Task: estimate the r²SCAN result for hexagonal YFeNi4 (P-6m2, #187) (remark: doubtful: it includes the strain energy of another functional's geometry).
Answer: formation energy from the elements -0.23 eV/atom